Calculated properties

When Ru₂Al₃ (space group I4/mmm) is calculated with PBEsol + defect scattering theory (remark: not checked against measurements), the off-stoichiometry residual resistivity coefficient per at.% Ru excess, for Ru atoms occupying 2an Al sites at low defect concentration is 64.0 μΩ·cm and the Δρ_0 per at.% excess Al, Al_Ru antisite-compensated, dilute limit is 43.6 μΩ·cm.
When RuAl (space group Pm-3m) is calculated with r2SCAN + defect scattering theory (remark: not checked against measurements), the Δρ_0 per at.% excess Ru, Ru_Al antisite-compensated, dilute limit is 6.11 μΩ·cm and the Δρ_0 per at.% excess Al, Al_Ru antisite-compensated, dilute limit is 7.15 μΩ·cm.